First-principles data

SiO2 (nitrided) on SiC (4H polytype, polar planes), Si atom (bonded to 2 O at 1.65 to 1.69 Å, 1 N at 1.76 Å and 1 C at 1.90 Å; 1.9 Å from the defect's centre; 2.1 Å into the amorphous SiO2 from the interface at the Si face (0001) of 4H-SiC) at an O vacancy (charge +1; spin moment 1 μB; 2.0 Å into the amorphous SiO2 from the interface at the Si face (0001) of 4H-SiC) in a stack by PBEsol ΔSCF on HSE06 geometries (remark: atoms' shifts narrowly missed their lab check; one small model of the interface; atoms move off their sites; the carrier is trapped on other atoms nearby; the frozen core made Si's shifts 12% too large in test molecules) => initial-state term of ΔE_B(Si 2p) relative to the same atom in the defect-free model -0.01 eV, final-state contribution to the Si 2p core-level shift relative to the same atom without the defect -0.42 eV
monoclinic zirconium oxide in P21/c, complex formed by Si at the Zr position and Si at the Zr position, in its lowest form at each charge by DD-r²SCAN (remark: not checked against measurements) => trap level E_t − E_v (+1/0) 1.28 eV, pressure dependence of the (+1/0) level above E_V, d(E_T − E_V)/dP 7 meV/GPa, shift per unit pressure of the (+1/0) trap depth measured from the conduction band edge, E_C − E_T -5 meV/GPa
reaction HF* → F* + H* on Si-terminated IrSi(011) (axes b < a < c) precovered with 10.2 F per nm², 1.57 nm² cell by harmonic transition-state theory on optB88-vdW//rev-vdW-DF2 (remark: the same calculation in rev-vdW-DF2 missed its lab check on clean surfaces' barriers; the layer has a lower arrangement that the search missed; the surface itself rearranges; counts from the reactant's rearranged layer; the search may have missed a lower arrangement of the layer; may include a further rebuilding of the surface) => log10 γ (reaction probability per gas-phase collision with the surface, no blocking by the layer, 300 °C) -6.7
near-interfacial V_Ge center in a GeO2-on-Ge(001) stack, 5.1 Å into the Ge from interface 1, at a site bonded to 4 Ge, Fermi level at the VBM of Ge, against Ge by HISS (remark: one site in one model; not converged with the cell's size; not checked against measurements) => defect formation energy in charge state +1 3.65 eV, defect formation energy in charge state 0 3.47 eV, defect formation energy in charge state -1 3.84 eV, defect formation energy in charge state -2 4.31 eV, defect formation energy in charge state -3 5.29 eV
pristine (-111) facet of m-HfO2, surface Hf atom (bonded to 6 O, and to Cl of the adsorbate; 1.1 Å below the adsorbate-free surface's top heavy atom; one of 2 alike) beside intact adsorbed TaCl5, coverage 0.76 per nm² by r²SCAN ΔSCF on r²SCAN+rVV10 geometries (remark: its lab check passed, but had no case like this; less sure for a transition metal in a compound) => Hf 4f7/2 BE shift from the substrate signal 0.12 eV, initial-state contribution to the Hf 4f7/2 core-level shift relative to the substrate peak 0.11 eV, final-state (screening) contribution to the Hf 4f7/2 binding energy shift from the substrate line 0.01 eV
the reaction CH3C(C)CH* → CH3CC* + CH* on Al/Cu-terminated θ-CuAl2(101) by optB88-vdW//rev-vdW-DF2 (remark: not checked against measurements) => reaction energy relative to isolated adsorbed species, without coadsorbate interactions 1.00 eV
amorphous oxide of Ga and Zn in the atomic ratio 1:1, O atom (bonded to 1 Ga and 2 Zn; 3.39 Å from the defect) at an O vacancy (charge 0; the missing O was bonded to 2 Ga and 1 Zn; nearest metals Ga at 1.5 Å, Ga at 1.7 Å, Ga at 3.5 Å, Ga at 3.6 Å and Zn at 3.6 Å) by HSE06 on r²SCAN geometries (remark: such values missed their lab check; a learned potential made the glass; includes a lasting rearrangement of the glass) => ¹⁷O quadrupolar coupling constant C_Q 4.76 MHz
aqueous-phase reaction in which H2O2 oxidizes the Si-H bond of a Si(GeH3)(SiH3)2-H cluster used to model SiGe, 3 further explicit waters, etchant at 1 mol/L, multistep oxidation by ωB97M-V/SMD//B3LYP-D4 (remark: this method missed its lab check) => Gibbs free energy of the reactant complex relative to the separated reactants at 25 °C 30.6 kJ mol⁻¹, free energy ΔG of the reaction intermediate referenced to infinitely separated reactants (adduct, 25 °C) 104.9 kJ mol⁻¹, relative free energy ΔG of transition state 2 (H–O formation with rupture of Si–H and O–O) at 25 °C with the separated reactants taken as zero 145.8 kJ mol⁻¹, relative Gibbs energy of the post-reaction complex (25 °C, separated reactants as zero) -377.8 kJ mol⁻¹